Simulation summary

crystal	space group	theory	result
ordered Sr0.75Ca0.25Br1.5Cl0.5	C2/m, monoclinic	r²SCAN+rVV10	first-neighbor distance r(Ca–Br) 2.88 angstrom; first-neighbor distance r(Sr–Cl) 2.90 angstrom
La2CoAu	R-3m, rhombohedral	DFT-r2SCAN	first-neighbor distance r(La–Co) 2.81 angstrom; first-neighbor distance r(La–Au) 3.17 angstrom
DyPtP	P-6m2	DFT-r2SCAN	first-neighbor distance r(Pt–P) 2.37 angstrom; first-neighbor distance r(Dy–Pt) 3.06 angstrom
LaZn3Al	Cmme, orthorhombic	DFT-r2SCAN	nearest-neighbour Zn–Zn distance 2.50 angstrom; first-neighbor distance r(Zn–Al) 2.59 angstrom; first-neighbor distance r(La–Zn) 3.24 angstrom
Pt2ZnAl	P4/mmm	DFT-r2SCAN	first-neighbor distance r(Pt–Al) 2.67 angstrom; first-neighbor distance r(Pt–Zn) 2.67 angstrom
Sc2Rh3Ir3	Pmmm, orthorhombic	DFT-r2SCAN	nearest-neighbour Ir–Ir distance 2.75 angstrom; first-neighbor distance r(Sc–Rh) 2.75 angstrom; first-neighbor distance r(Rh–Ir) 2.76 angstrom
CaRhIr	Imma, orthorhombic	DFT-r2SCAN	nearest-neighbour Ir–Ir distance 2.60 angstrom; first-neighbor distance r(Rh–Ir) 2.66 angstrom; first-neighbor distance r(Ca–Rh) 3.07 angstrom
La2NiGa7	P-4m2, tetragonal	DFT-r2SCAN	nearest-neighbour Ga–Ga distance 2.49 angstrom; first-neighbor distance r(Ni–Ga) 2.49 angstrom; first-neighbor distance r(La–Ga) 3.29 angstrom
Ca3Fe2Sn7	Cmmm, orthorhombic	DFT-r2SCAN	first-neighbor distance r(Fe–Sn) 2.53 angstrom; first-neighbor distance r(Ca–Sn) 3.29 angstrom
Ag2TaV2Se6	C2/m, monoclinic	DFT-r2SCAN	first-neighbor distance r(V–Se) 2.55 angstrom; first-neighbor distance r(Ta–Se) 2.56 angstrom; first-neighbor distance r(Ag–Se) 2.77 angstrom
Zr9Pd11	I4/m	DFT-r2SCAN	first-neighbor distance r(Zr–Pd) 2.73 angstrom
SrNi9P5	P63/mmc, hexagonal	DFT-r2SCAN	first-neighbor distance r(Ni–P) 2.13 angstrom; first-neighbor distance r(Sr–P) 3.30 angstrom
Ag8BSe6	Pmn21	DFT-r2SCAN	first-neighbor distance r(B–Se) 2.06 angstrom; first-neighbor distance r(Ag–Se) 2.57 angstrom
Cr3Ni12In	P4/mmm	DFT-r2SCAN	first-neighbor distance r(Cr–Ni) 2.47 angstrom; nearest-neighbour Ni–Ni distance 2.47 angstrom; first-neighbor distance r(Ni–In) 2.53 angstrom
Rb2HoTmS4	P2/m, monoclinic	r²SCAN+rVV10	first-neighbor distance r(Tm–S) 2.72 angstrom; first-neighbor distance r(Ho–S) 2.74 angstrom; first-neighbor distance r(Rb–S) 3.28 angstrom
Zr2V3Pt	P63/mmc, hexagonal	DFT-r2SCAN	nearest-neighbour V–V distance 2.48 angstrom; first-neighbor distance r(V–Pt) 2.67 angstrom; first-neighbor distance r(Zr–Pt) 3.01 angstrom
TlGaCl5	P-1, triclinic	r²SCAN+rVV10	first-neighbor distance r(Ga–Cl) 2.15 angstrom; first-neighbor distance r(Tl–Cl) 2.35 angstrom
K2AgCu3F12	Cm, monoclinic	DFT-r2SCAN	first-neighbor distance r(Cu–F) 1.83 angstrom; first-neighbor distance r(Ag–F) 2.11 angstrom; first-neighbor distance r(K–F) 2.50 angstrom
RhTeS	P21/c, monoclinic	DFT-r2SCAN	first-neighbor distance r(Rh–S) 2.41 angstrom; first-neighbor distance r(Rh–Te) 2.63 angstrom
CsYUSe5	Cmcm, orthorhombic	r²SCAN+rVV10	nearest-neighbour Se–Se distance 2.36 angstrom; first-neighbor distance r(Y–Se) 2.82 angstrom; first-neighbor distance r(U–Se) 2.92 angstrom; first-neighbor distance r(Cs–Se) 3.65 angstrom
YNiO3	R-3c, rhombohedral	r²SCAN+U	first-neighbor distance r(Ni–O) 1.93 angstrom; first-neighbor distance r(Y–O) 2.23 angstrom
LaMg2Ir	Cmcm, orthorhombic	DFT-r2SCAN	first-neighbor distance r(Mg–Ir) 2.76 angstrom; first-neighbor distance r(La–Ir) 3.00 angstrom
Sr2Pd4Zn3In	P-4m2, tetragonal	DFT-r2SCAN	first-neighbor distance r(Pd–Zn) 2.54 angstrom; first-neighbor distance r(Pd–In) 2.67 angstrom; first-neighbor distance r(Sr–Zn) 3.32 angstrom
SrPd4Si4	I4/m, tetragonal	DFT-r2SCAN	first-neighbor distance r(Pd–Si) 2.43 angstrom; first-neighbor distance r(Sr–Pd) 3.20 angstrom